Relaxed structures from a DFT study of an As dangling bond (backed by two Ga and one In) near the interface of Al2O3 on In0.5Ga0.5As(110)

They can include metastable forms and reference structures, such as a clean host or a free molecule. Learned potentials proposed many of the starting structures, and made any amorphous part.

A reaction's end (Al60As54FGa30H4In24O90, net moment 1 μB), relaxed in r2SCAN:
263
Lattice="11.849 0 0 0 12.4576 0 0.4713 -0.3127 30.4117" pbc="T T T"
As 1.636 4.112 0.121
As 7.35 8.27 0.148
As 1.618 8.213 0.159
As 1.623 12.41 0.287
As 7.816 4.155 0.425
Ga 3.081 6.17 0.466
Ga 9.072 1.916 0.617
Ga 8.892 6.471 0.635
Ga 8.924 10.048 0.69
Ga 2.744 2.075 0.828
Ga 2.727 10.276 0.791
As 7.723 12.293 0.771
H 8.525 12.305 2.057
In 0.21 4.106 2.33
In 0.266 8.202 2.406
In 6.048 8.185 2.434
In 6.104 4.139 2.471
As 10.43 6.182 2.532
In 0.16 12.33 2.471
As 10.478 2.005 2.614
As 4.441 2.09 2.592
As 4.423 6.137 2.561
As 4.395 10.229 2.59
As 10.431 10.219 2.614
In 5.832 12.372 2.663
Ga 8.991 1.968 4.631
As 1.679 4.073 4.554
As 7.654 4.055 4.59
Ga 3.112 6.109 4.635
Ga 9.023 6.139 4.602
As 1.73 8.175 4.59
As 7.617 8.191 4.56
Ga 8.978 10.264 4.627
As 1.716 12.35 4.605
As 7.589 12.352 4.643
Ga 3.049 2.008 4.662
Ga 3.06 10.262 4.676
In 11.943 4.027 6.644
In 11.945 8.181 6.634
As 10.35 1.943 6.712
As 4.422 1.964 6.728
In 6.049 4.024 6.672
As 4.441 6.09 6.708
As 10.352 6.105 6.689
In 6.038 8.167 6.662
As 4.447 10.253 6.719
As 10.348 10.262 6.681
In 0.106 12.334 6.672
In 6.024 12.346 6.745
Ga 3.043 6.081 8.745
As 1.684 8.164 8.722
Ga 8.988 10.243 8.746
Ga 3.034 1.944 8.789
Ga 8.998 1.929 8.803
As 1.663 4.01 8.758
As 7.638 3.999 8.761
Ga 8.992 6.085 8.767
As 7.631 8.159 8.752
Ga 3.056 10.235 8.765
As 1.688 12.312 8.766
As 7.625 12.32 8.816
In 6.012 3.966 10.814
As 4.432 6.05 10.783
As 10.345 6.062 10.85
In 6.024 8.126 10.827
In 11.941 8.147 10.803
As 4.441 10.21 10.817
As 10.333 10.228 10.812
As 4.39 1.916 10.869
As 10.337 1.904 10.911
In 11.941 3.981 10.87
In 5.996 12.316 10.874
In 11.955 12.296 10.859
Ga 3.101 6.039 12.846
As 1.73 8.112 12.843
Ga 8.886 10.236 12.818
As 1.712 3.975 12.942
As 7.575 3.965 12.916
Ga 8.942 6.027 12.9
As 7.591 8.113 12.927
Ga 3.111 10.181 12.892
As 1.742 12.254 12.923
Ga 3.072 1.905 12.982
Ga 8.943 1.892 12.991
As 7.528 12.306 13.001
In 11.845 8.086 14.793
As 10.295 10.168 14.785
As 4.388 6.034 14.944
As 10.33 5.978 14.938
In 11.902 12.214 14.916
As 10.43 1.876 15.034
In 6.042 3.964 15.044
In 6.029 8.07 15.046
As 4.437 10.148 14.992
As 4.413 1.93 15.12
In 12.015 3.971 15.064
In 6.004 12.278 15.199
Ga 2.624 6.308 16.663
Ga 2.744 9.936 16.772
As 7.906 3.754 16.942
Ga 8.985 10.075 16.85
Ga 2.825 1.987 17.04
Ga 9.022 5.937 17.041
As 1.691 12.233 16.961
As 7.902 -0.158 17.068
As 1.103 8.151 17.068
As 7.592 7.98 17.183
As 1.51 4.171 17.307
Ga 9.657 1.842 17.422
H 6.941 3.904 18.074
O 3.652 6.651 18.233
H 3.522 9.535 18.161
O 10.378 10.063 18.239
O 10.868 2.92 18.466
O 9.973 5.596 18.836
O 3.409 1.521 18.904
O 10.425 0.591 18.957
O 5.14 4.112 19.163
Al 11.371 4.538 19.156
Al 11.002 11.444 19.152
Al 2.132 0.2 19.314
Al 3.986 5.378 19.401
Al 3.885 7.999 19.383
O 5.274 9.123 19.544
Al 7.095 8.514 19.634
O 8.09 9.973 19.618
Al 9.795 9.191 19.694
O 0.789 11.26 19.753
O 8.833 7.761 19.853
Al 11.151 1.921 19.975
Al 4.077 2.774 20.011
O 6.278 11.666 19.97
O 1.082 1.42 20.247
F 8.103 3.284 20.211
O 2.88 4.205 20.189
Al 8.962 6.104 20.223
O 3.237 11.299 20.168
O 2.292 8.413 20.254
Al 4.911 10.669 20.346
Al 6.507 3.985 20.412
O 0.712 5.732 20.353
O 7.264 5.66 20.425
O 4.545 6.686 20.454
Al 1.905 10.145 20.493
O 5.78 2.322 20.584
O 11.334 8.629 20.62
O 10.101 10.833 20.72
Al 6.281 0.716 20.79
O 10.975 3.67 20.76
Al 0.812 7.443 20.832
Al 8.133 11.257 20.758
O 8.016 0.567 21.11
O 6.763 8.057 21.392
Al 1.731 4.681 21.451
Al 5.957 6.422 21.519
O 10.625 1.255 21.648
O 3.488 2.183 21.661
Al 1.813 1.844 21.787
O 9.818 5.998 21.838
O 5.559 4.594 21.89
Al 11.217 10.023 21.936
O 5.172 0.379 22.06
O 1.225 10.021 22.123
O 4.997 10.218 22.1
Al 8.96 1.534 22.188
Al 10.197 4.273 22.237
O 7.776 10.56 22.379
O 1.149 3.29 22.494
Al 6.487 9.316 22.557
O 8.778 3.229 22.722
O 2.684 5.502 22.679
O 0.592 7.118 22.652
O 1.37 0.564 22.949
Al 4.811 2.004 22.916
Al 11.41 0.495 23.041
Al 10.647 7.206 22.964
O 5.217 6.693 23.111
O 10.444 8.939 23.128
Al 4.423 5.085 23.294
O 11.039 11.298 23.268
Al 4.743 11.619 23.255
O 8.952 0.521 23.677
O 11.149 4.48 23.7
Al 1.97 9.701 23.692
O 6.449 2.002 23.833
O 2.902 8.228 23.814
Al 1.998 6.658 23.873
Al 7.966 11.471 23.937
O 4.285 3.459 23.98
Al 7.558 3.37 24.123
O 3.207 10.931 24.12
O 4.083 0.793 24.152
O 6.159 8.803 24.185
O 6.257 11.735 24.179
O 11.168 1.655 24.341
Al 0.47 3.079 24.267
Al 4.549 7.705 24.372
Al 2.332 0.636 24.458
O 10.141 6.793 24.601
Al 10.715 10.087 24.562
O 6.818 4.784 24.7
O 2.057 2.308 24.934
O 3.654 6.074 24.886
O 0.695 9.726 24.882
O 8.865 10.333 24.928
Al 5.998 0.738 25.229
Al 9.501 1.374 25.199
Al 11.247 5.409 25.24
O 8.781 2.995 25.373
O 0.933 6.452 25.356
Al 3.707 2.849 25.518
O 12.09 3.905 25.838
O 7.715 0.523 25.924
Al 6.558 8.563 25.895
O 2.044 -0.142 26.007
Al 3.312 11.08 25.951
O 7.527 7.061 26.061
Al 9.278 7.091 26.132
O 4.823 8.238 26.105
O 5.024 1.869 26.313
Al 6.83 5.376 26.322
O 10.773 10.365 26.341
O 4.916 11.512 26.296
Al 3.8 5.67 26.622
O 3.011 4.043 26.699
O 10.209 5.71 26.739
Al 0.65 9.993 26.738
O 2.514 9.766 26.809
Al 8.985 10.156 26.757
O 10.084 1.476 26.857
O 7.139 9.878 26.915
O 5.372 5.537 27.146
Al 1.193 6.87 27.108
Al 8.972 3.115 27.159
Al 1.339 3.721 27.214
O 9.449 8.426 27.267
O 2.904 7.02 27.409
O 7.727 4.376 27.508
Al 3.74 8.62 27.491
O 12.15 8.323 27.555
Al 7.915 0.393 27.69
Al 5.749 10.787 27.675
Al 1.753 0.377 27.773
O 0.943 2.03 27.785
O 0.759 5.322 27.924
O 0.493 11.516 27.931
O 9.078 11.525 27.951
Al 4.953 1.267 28.055
O 3.381 0.613 28.23
Al 11.087 1.912 28.216
O 6.278 -0.067 28.273
O 8.028 2.038 28.256
O 10.401 3.561 28.306
Al 10.872 5.259 28.323
O 4.735 9.63 28.474
Al 10.668 8.296 28.595
Al 10.722 11.53 28.76
Al 6.938 3.364 28.852
O 5.414 2.618 29.017
O 10.516 6.647 29.333
O 10.698 0.761 29.482
O 10.581 9.857 29.467
H 4.633 5.865 29.746

A reaction's end (Al60As54FGa30H4In24O90, net moment 1 μB), relaxed in r2SCAN:
263
Lattice="11.849 0 0 0 12.4576 0 0.4713 -0.3127 30.4117" pbc="T T T"
As 1.616 4.083 0.143
As 1.608 8.185 0.177
As 7.361 8.261 0.15
As 1.585 12.365 0.322
As 7.829 4.156 0.431
Ga 3.065 6.136 0.476
Ga 9.084 1.915 0.624
Ga 8.905 6.466 0.646
Ga 8.927 10.049 0.698
Ga 2.704 2.029 0.84
Ga 2.719 10.247 0.809
As 7.73 12.29 0.79
H 8.523 12.306 2.08
In 0.195 4.082 2.352
In 0.254 8.18 2.423
In 6.044 8.16 2.43
In 6.095 4.112 2.464
In 0.135 12.301 2.503
As 10.463 1.984 2.641
As 4.425 2.064 2.588
As 4.415 6.112 2.565
As 10.421 6.162 2.556
As 4.388 10.2 2.603
As 10.412 10.191 2.638
In 5.819 12.349 2.663
Ga 8.965 1.939 4.646
As 1.665 4.043 4.568
As 7.626 4.025 4.603
Ga 3.099 6.079 4.641
Ga 8.999 6.107 4.616
As 1.717 8.146 4.607
As 7.593 8.158 4.571
Ga 8.952 10.23 4.641
As 1.702 12.322 4.622
Ga 3.036 1.978 4.663
Ga 3.045 10.233 4.686
As 7.566 12.32 4.654
In 11.916 3.991 6.648
In 11.919 8.143 6.643
As 4.399 1.93 6.735
As 10.32 1.909 6.729
In 6.025 3.991 6.692
As 4.414 6.054 6.723
As 10.324 6.068 6.706
In 6.01 8.131 6.67
As 4.421 10.217 6.734
As 10.322 10.225 6.694
In 11.926 12.301 6.676
In 5.999 12.31 6.754
As 1.648 8.121 8.74
Ga 3.001 1.905 8.787
Ga 8.964 1.89 8.82
As 1.627 3.968 8.766
As 7.602 3.96 8.795
Ga 3.007 6.037 8.755
Ga 8.96 6.043 8.783
As 7.599 8.117 8.762
Ga 3.018 10.194 8.772
Ga 8.957 10.2 8.756
As 1.654 12.274 8.77
As 7.596 12.278 8.829
As 4.393 6 10.797
In 5.975 8.079 10.823
In 11.901 8.098 10.82
As 4.4 10.165 10.822
As 10.293 10.18 10.826
As 4.356 1.871 10.865
As 10.292 1.861 10.935
In 5.979 3.92 10.858
In 11.899 3.936 10.872
As 10.299 6.014 10.875
In 5.96 12.269 10.882
In 11.911 12.253 10.852
Ga 8.829 10.176 12.82
As 1.671 3.927 12.942
Ga 3.064 5.984 12.86
Ga 8.876 5.981 12.916
As 1.689 8.055 12.865
As 7.528 8.062 12.928
Ga 3.067 10.13 12.892
As 1.703 12.204 12.907
Ga 8.887 1.841 13.015
Ga 3.035 1.856 12.966
As 7.514 3.912 12.991
As 7.476 12.252 13.02
In 11.798 8.02 14.814
As 10.229 10.086 14.785
In 11.823 12.129 14.857
As 10.396 1.819 15.039
In 11.932 3.952 15.03
As 10.24 5.939 14.962
As 4.35 5.984 14.969
As 4.396 10.093 14.994
As 4.344 1.87 15.113
In 5.984 3.9 15.144
In 5.992 8.018 15.064
In 5.957 12.227 15.226
Ga 2.593 6.266 16.686
Ga 2.678 9.874 16.739
Ga 2.611 1.937 16.894
Ga 8.955 10.018 16.877
As 1.567 12.137 16.912
As 7.885 3.669 17.064
Ga 8.968 5.884 17.097
As 1.057 8.093 17.091
As 7.879 12.242 17.08
As 7.54 7.933 17.219
As 1.415 4.165 17.264
Ga 9.693 1.759 17.439
H 3.495 9.444 18.131
O 10.357 10.003 18.249
H 7.072 3.776 18.328
O 3.635 6.595 18.255
O 10.838 2.893 18.511
O 3.087 1.563 18.732
O 10.472 0.558 18.94
O 9.937 5.563 18.889
Al 10.99 11.39 19.148
Al 11.362 4.523 19.165
Al 2.028 0.16 19.264
O 5.133 4.03 19.345
Al 3.883 8.043 19.32
F 5.43 1.546 19.378
Al 3.992 5.384 19.487
O 5.262 9.195 19.559
O 8.104 9.971 19.637
Al 7.055 8.563 19.652
Al 9.771 9.171 19.736
O 0.789 11.213 19.727
Al 3.952 2.682 19.792
O 8.778 7.743 19.88
Al 11.179 1.885 20.006
O 2.813 4.21 20.126
O 3.239 11.332 20.141
O 6.36 11.675 20.075
O 1.081 1.368 20.303
Al 8.99 6.113 20.301
O 2.294 8.416 20.255
O 0.687 5.745 20.383
O 4.615 6.77 20.402
Al 4.934 10.751 20.384
Al 1.936 10.152 20.503
O 7.361 5.495 20.637
Al 6.345 0.884 20.717
Al 6.293 4.094 20.71
O 11.304 8.605 20.658
O 10.119 10.82 20.721
Al 8.078 11.293 20.75
O 10.978 3.665 20.775
Al 0.81 7.455 20.852
O 8.126 0.619 20.989
O 6.406 2.548 21.438
Al 1.725 4.687 21.447
O 6.757 8.106 21.429
O 3.632 2.193 21.506
Al 5.9 6.541 21.613
O 10.659 1.242 21.662
Al 1.95 1.837 21.769
O 5.29 4.83 21.906
O 9.873 6.019 21.881
O 5.278 0.431 22.025
Al 11.217 10.041 21.953
O 1.235 10.049 22.124
O 4.985 10.275 22.136
Al 8.987 1.505 22.2
Al 10.264 4.291 22.268
O 7.789 10.605 22.403
O 1.238 3.266 22.479
Al 6.481 9.386 22.597
O 8.848 3.233 22.67
O 2.622 5.569 22.687
O 0.596 7.188 22.68
Al 5.053 2.106 22.833
O 1.467 0.57 22.938
Al 11.51 0.511 23.023
Al 10.663 7.25 22.996
O 5.179 6.803 23.193
O 10.449 8.978 23.169
Al 4.79 11.731 23.247
O 11.072 11.332 23.279
Al 4.311 5.196 23.361
O 8.962 0.538 23.697
O 11.243 4.492 23.7
Al 1.98 9.789 23.703
Al 1.966 6.739 23.895
O 2.89 8.308 23.865
O 6.528 2.038 24.01
O 4.356 3.524 23.96
Al 7.979 11.496 23.973
O 4.154 0.88 24.102
Al 7.672 3.376 24.132
O 3.212 11.033 24.135
O 6.166 8.882 24.233
O 6.275 11.774 24.218
O 11.236 1.65 24.335
Al 0.541 3.077 24.271
Al 4.529 7.807 24.44
Al 2.427 0.634 24.453
O 7.011 4.851 24.634
O 10.166 6.793 24.618
Al 10.733 10.137 24.588
O 2.113 2.316 24.919
O 3.603 6.13 24.906
O 0.718 9.797 24.904
O 8.887 10.364 24.964
Al 9.578 1.366 25.213
Al 6.063 0.782 25.273
Al 11.282 5.413 25.256
O 8.899 3.005 25.37
O 0.934 6.493 25.385
Al 3.769 2.849 25.478
O 12.135 3.909 25.843
Al 6.588 8.593 25.929
O 2.119 -0.089 26.04
O 7.773 0.517 25.967
Al 3.343 11.096 25.978
O 7.564 7.096 26.076
Al 9.316 7.106 26.153
O 4.85 8.269 26.161
O 5.026 1.856 26.348
Al 6.899 5.391 26.271
O 4.941 11.498 26.345
O 10.795 10.385 26.375
Al 3.815 5.677 26.626
O 3.052 4.043 26.683
O 10.248 5.722 26.758
O 2.538 9.781 26.83
Al 0.675 10.016 26.763
Al 9.011 10.172 26.795
O 10.151 1.474 26.873
O 5.413 5.521 27.046
O 7.169 9.89 26.97
Al 1.222 6.888 27.136
Al 9.03 3.117 27.161
Al 1.386 3.727 27.212
O 9.486 8.438 27.294
O 2.938 7.03 27.438
O 7.767 4.376 27.478
Al 3.758 8.642 27.541
O 12.184 8.343 27.582
Al 7.945 0.396 27.728
Al 5.771 10.795 27.729
Al 1.8 0.401 27.79
O 0.989 2.047 27.805
O 0.801 5.327 27.935
O 0.53 11.541 27.943
O 9.111 11.534 27.997
Al 4.973 1.281 28.09
Al 11.134 1.923 28.241
O 6.306 -0.052 28.312
O 3.409 0.621 28.326
O 8.079 2.05 28.263
O 10.441 3.57 28.321
Al 10.915 5.266 28.34
O 4.75 9.643 28.537
Al 10.703 8.306 28.623
Al 6.98 3.38 28.834
Al 10.762 11.544 28.786
O 5.456 2.646 29.019
O 10.55 6.652 29.354
O 10.731 0.777 29.509
O 10.614 9.867 29.495
H 4.606 5.83 29.741

A reaction's end (Al60As54FGa30H4In24O90, net moment 1 μB), relaxed in r2SCAN:
263
Lattice="11.849 0 0 0 12.4576 0 0.4713 -0.3127 30.4117" pbc="T T T"
As 1.655 4.131 0.087
As 1.606 8.238 0.154
As 7.327 8.267 0.153
As 1.619 12.435 0.29
As 7.797 4.151 0.402
Ga 3.082 6.206 0.443
Ga 9.043 1.897 0.609
Ga 8.869 6.462 0.633
Ga 8.908 10.028 0.703
Ga 2.763 2.097 0.799
Ga 2.719 10.297 0.783
As 7.698 12.281 0.774
H 8.511 12.299 2.052
In 0.204 4.14 2.291
In 0.252 8.231 2.402
In 6.034 8.223 2.438
In 6.092 4.179 2.45
As 4.41 6.178 2.545
As 10.418 6.21 2.525
In 0.145 12.365 2.465
As 10.468 2.041 2.583
As 4.433 2.132 2.586
As 4.382 10.268 2.581
As 10.421 10.25 2.616
In 5.816 12.412 2.659
As 1.667 4.138 4.523
As 1.703 -0.043 4.598
As 7.581 -0.037 4.629
Ga 8.98 2.038 4.59
As 7.64 4.124 4.572
Ga 3.098 6.174 4.618
Ga 9.015 6.201 4.596
As 1.714 8.237 4.587
As 7.613 8.257 4.555
Ga 8.969 10.332 4.625
Ga 3.036 2.072 4.652
Ga 3.044 10.324 4.659
In 11.935 4.124 6.616
In 11.929 8.27 6.633
In 6.019 -0.023 6.731
In 11.946 -0.029 6.67
As 10.343 2.04 6.654
As 4.416 2.052 6.717
In 6.034 4.118 6.654
As 4.433 6.187 6.69
As 10.334 6.196 6.689
In 6.036 8.259 6.656
As 4.442 10.342 6.688
As 10.34 10.355 6.679
Ga 8.984 2.05 8.72
As 1.676 4.133 8.716
Ga 3.031 6.215 8.723
As 1.673 8.291 8.716
Ga 3.052 10.359 8.726
Ga 8.988 10.36 8.749
As 1.683 -0.026 8.764
As 7.621 -0.023 8.798
Ga 3.037 2.058 8.786
As 7.614 4.118 8.75
Ga 8.973 6.204 8.769
As 7.614 8.285 8.759
As 10.366 2.052 10.766
In 5.963 4.133 10.794
In 11.964 4.128 10.822
As 4.411 6.223 10.771
As 10.359 6.201 10.836
In 6.001 8.298 10.836
In 11.955 8.28 10.819
As 4.401 10.383 10.785
As 10.343 10.361 10.815
In 6.001 -0.003 10.866
In 11.964 -0.027 10.87
As 4.38 2.043 10.886
Ga 8.936 2.132 12.757
Ga 3.049 10.368 12.848
Ga 8.889 10.409 12.812
As 1.765 4.112 12.876
As 7.595 4.205 12.851
Ga 3.136 6.178 12.872
Ga 9.012 6.257 12.918
As 1.743 8.261 12.867
As 7.595 8.288 12.922
As 7.573 0.055 12.959
Ga 3.056 2 13.009
As 1.583 -0.019 13.053
As 10.237 2.356 14.833
As 4.52 10.309 14.811
In 12.044 4.265 14.934
In 11.995 8.439 14.926
As 10.213 10.336 14.851
In 6.081 3.958 14.975
As 4.448 6.103 14.983
As 10.439 6.314 14.96
In 6.037 8.163 15.045
In 11.613 0.065 15.085
In 6.1 -0.085 15.184
As 4.417 1.981 15.161
As 8.559 3.251 16.431
Ga 2.666 6.461 16.686
Ga 3.01 10.381 16.703
As 1.607 -0.003 16.905
Ga 8.873 9.972 16.894
Ga 9.148 5.695 17.016
Ga 2.785 2.133 17.064
As 1.436 8.523 17.123
As 1.474 4.335 17.215
As 7.573 7.767 17.199
As 7.808 12.18 17.193
H 4.004 10.609 17.918
O 10.293 9.977 18.269
Ga 9.397 2.035 18.367
O 3.485 6.601 18.395
O 11.142 2.902 18.712
F 7.374 3.967 18.665
O 3.378 1.489 18.88
O 9.967 5.428 18.922
O 10.547 0.554 19.07
O 4.796 4.08 19.092
Al 11.531 4.583 19.214
Al 10.95 11.35 19.179
Al 2.149 0.144 19.284
Al 3.632 5.262 19.535
O 5.14 9.011 19.524
Al 3.838 7.828 19.603
Al 7.022 8.362 19.635
Al 9.727 9.078 19.719
O 8.007 9.823 19.651
O 0.766 11.176 19.684
H 8.825 2.353 19.827
O 8.775 7.624 19.901
Al 4.018 2.698 20.031
Al 6.328 3.99 20.028
O 6.26 11.589 19.973
Al 11.39 1.825 20.109
O 3.197 11.282 20.217
O 5.894 2.269 20.284
O 2.611 3.999 20.289
O 0.753 5.797 20.282
Al 8.938 5.974 20.285
O 2.284 8.403 20.342
Al 4.861 10.609 20.273
O 1.221 1.265 20.4
Al 1.865 10.131 20.521
O 4.421 6.496 20.594
O 11.283 8.569 20.64
Al 6.321 0.688 20.725
O 7.286 5.423 20.662
O 10.032 10.744 20.731
Al 8.058 11.134 20.764
Al 0.793 7.434 20.892
O 11.394 3.763 20.983
O 8.038 0.436 21.128
O 6.619 7.898 21.377
Al 1.4 4.486 21.519
Al 5.895 6.199 21.606
O 10.74 1.204 21.723
O 3.609 2.096 21.702
O 5.314 4.385 21.79
Al 1.96 1.701 21.927
O 9.827 5.896 21.886
Al 11.158 9.952 21.955
O 5.322 0.407 22.09
O 1.171 9.977 22.138
O 4.979 10.197 22.053
Al 9.041 1.382 22.17
Al 10.267 4.199 22.316
O 7.735 10.414 22.38
Al 6.408 9.204 22.525
O 8.829 3.113 22.6
O 1.225 3.055 22.711
O 2.477 5.362 22.688
O 0.532 7.066 22.682
O 1.465 0.402 23.05
Al 4.883 1.988 22.999
Al 10.604 7.138 23.008
Al 11.514 0.399 23.11
Al 4.205 4.927 23.194
O 5.161 6.458 23.19
O 10.404 8.869 23.157
Al 4.786 11.598 23.226
O 11.011 11.228 23.278
O 8.945 0.425 23.682
Al 1.97 9.647 23.691
O 11.185 4.363 23.782
O 2.869 8.144 23.768
O 6.49 1.97 23.908
Al 1.923 6.58 23.903
Al 7.967 11.359 23.91
Al 7.671 3.281 24.085
O 4.275 3.398 24.073
O 6.078 8.674 24.148
O 3.238 10.848 24.136
O 4.136 0.706 24.156
O 6.275 11.652 24.2
O 11.208 1.499 24.438
Al 0.51 2.929 24.405
Al 4.485 7.56 24.38
Al 2.407 0.514 24.56
O 7.09 4.775 24.593
O 10.126 6.696 24.634
Al 10.715 10.017 24.583
O 3.488 6.005 24.892
O 0.7 9.671 24.892
O 8.863 10.254 24.936
O 2.099 2.163 25.087
Al 9.506 1.226 25.235
Al 6.03 0.659 25.257
O 8.863 2.88 25.349
Al 11.242 5.312 25.304
O 0.877 6.398 25.406
Al 3.719 2.785 25.627
O 12.105 3.814 25.933
Al 6.522 8.478 25.867
O 7.741 0.447 25.955
Al 3.343 10.936 25.971
O 7.514 7.004 26.066
O 4.795 8.118 26.109
O 2.084 12.173 26.083
Al 6.876 5.285 26.22
Al 9.263 7.012 26.156
O 4.929 11.419 26.324
O 5.047 1.775 26.351
O 10.77 10.293 26.357
Al 3.757 5.59 26.604
O 2.996 3.969 26.787
O 10.178 5.624 26.776
O 2.516 9.64 26.826
Al 0.655 9.924 26.757
Al 8.973 10.071 26.763
O 10.075 1.364 26.901
O 7.127 9.782 26.894
O 5.365 5.361 26.95
Al 8.988 3.024 27.148
Al 1.18 6.804 27.151
Al 1.339 3.646 27.337
O 9.445 8.351 27.284
O 7.726 4.285 27.454
O 2.899 6.919 27.458
Al 3.743 8.514 27.521
O 12.142 8.261 27.587
Al 7.935 0.319 27.72
Al 5.767 10.695 27.694
Al 1.774 0.279 27.842
O 0.947 1.931 27.854
O 0.729 5.272 27.98
O 0.494 11.423 27.965
O 9.07 11.427 27.972
Al 4.981 1.18 28.091
Al 11.085 1.821 28.246
O 6.299 -0.157 28.299
O 3.405 0.555 28.278
O 8.029 1.973 28.267
O 10.401 3.475 28.324
Al 10.843 5.185 28.36
O 4.749 9.534 28.483
Al 10.658 8.235 28.616
Al 6.939 3.31 28.824
Al 10.717 11.451 28.776
O 5.426 2.55 29.039
O 10.489 6.589 29.357
O 10.681 0.676 29.509
O 10.573 9.789 29.496
H 4.637 5.907 29.719
